Calculated properties

Compound, Space group, Method, Calculated minimum vertical gap between the valence and conduction bands [eV], Theoretical density [g cm⁻³], Energy relative to the most stable decomposition products [meV atom⁻¹]
Rb2CuGaBr6, Fm-3m, HSEsol, 0.31, 4.69, 105